DFT results

YAl3N4 (I-42m, no. 121)
functional: r²SCAN
total (electronic + ionic) dielectric constant: 10.3

MgCdSe2 (P1)
functional: r²SCAN
total (electronic + ionic) dielectric constant: 9.4